r2SCAN+rVV10 predicts that the reaction Si-C + H2 → Si-H + H-C of one molecule with one Si-C bond in hydrogenated amorphous silicon carbonitride (SiCN:H) with 39% H (modelled as Si36N22C28H54) (at one 1.89 Å bond picked as typical, with the attacked Si bonded to 1 N and 3 C, and the leaving C to 4 Si at angles of 89°, 104° and 132° to the bond, in the product) (remark: the glass is a bond-switching model) has a Bader charge on the attacked Si atom of 2.69 e, a QTAIM charge of the leaving C atom of -2.19 e, an atoms-in-molecules (AIM) net charge of the molecule's attacking hydrogen of -0.68 e and a Bader charge of the transferred hydrogen of 0.04 e.
RPBE//r2SCAN+rVV10 predicts that the reaction SiH2(g) → SiH2* (addition to dangling bonds; the Si atom bridges the two sites) at an atom of a step's edge and the lower terrace's nearest (bare Si and bare C) on 4H-SiC(000-1) with bilayer-height steps and H termination away from the reaction site (cell cross-section 2.62 nm² parallel to the surface) (remark: not checked against measurements; a structure isn't fully relaxed) has an energy of reaction, from isolated reactants to product of -4.51 eV.
ωB97X-D3(BJ) gives gaseous TeO2Br2⁺ (doublet, cation of: dibromodioxotellurium) a vibrational zero-point energy of 0.179 eV, a harmonic wavenumber of the lowest-frequency vibration of 46 cm⁻¹ and a max. harmonic vib. freq. of 943 cm⁻¹.
LAK on r2SCAN geometries gives F-43m 3C-SiC with Sb impurities filling 3.12% of the Si sites (N_Sb = 1.5×10²¹ cm⁻³) (neutral dopants arranged periodically, fixed undoped r2SCAN cell, without spin-orbit interaction) (remark: not checked against measurements) a Fermi energy measured from the bottom of the conduction band for rigid filling of the undoped host bands with as many electrons of 0.627 eV and a DOS at the Fermi level in the rigid-band approximation (undoped host, same electron density) of 4e+21 per eV per cm³.
HSE06-D3(BJ)//r2SCAN+rVV10 predicts that the reaction O-[C5H13O2Si]* + Ru(EtCp)2 → O-Ru(EtCp)* + [C5H13O2Si]EtCp (Ru(EtCp)2 = bis(ethylcyclopentadienyl)ruthenium) at a full inhibitor layer of trimethoxy(propyl)silane (bound by Si(nPr)(OMe)3 + H* → SiC5H13O2* + CH4O; 2.0 per nm²), less one molecule per cell, on amorphous WO3 with 4.1 OH per nm² (a model of tungsten's native oxide) (1.46 nm² cell) (remark: not checked against measurements; from a constrained structure, not a true saddle; one patch of a glass that a learned potential made) has an apparent activation energy relative to the separated reactants of 4.14 eV and an activation barrier from the adsorbed state of 5.31 eV.
optB86b-vdW predicts that R-stacked bilayer WSe<sub>2</sub> halfway between the AbA BcB and AbA CaC stackings (+2% equibiaxial strain, bottom-up stacking notation, uppercase anions) (remark: not checked against measurements; sensitive to the choice of valence shells) has an energy relative to AbA BcB stacking of 17.30 meV per unit cell and a spacing of the atomic planes bounding the van der Waals gap of 3.284 Å.
r2SCAN+rVV10 predicts that the reaction Si-O + HCl → Si-Cl + H-O of one molecule with one Si-O bond in P-doped silica glass (PSG, atomic P/Si = 1/8, Si<sub>32</sub>P<sub>4</sub>O<sub>74</sub> supercell) (at one 1.63 Å bond picked for a low product, with the attacked Si bonded to 4 O, and the leaving O to 2 Si at an angle of 137° to the bond, with the molecule beside it, before it reacts) (remark: the glass is a bond-switching model; the starting state may be no true minimum) has a Bader charge on the attacked Si atom of 3.26 e, a QTAIM charge of the leaving O atom of -1.63 e, a Bader charge on the Cl atom of the molecule of -0.30 e and a Bader charge of the transferred hydrogen of 0.31 e.
RPBE//rev-vdW-DF2 gives the reaction Si(CH3)2(OC(CF3)(CHC(CF3)(O)))* → hfac* + Si(CH3)2* on Ir(111) (hfac: hexafluoroacetylacetonate) (remark: not checked against measurements) an energy of reaction with all species adsorbed separately of 0.18 eV.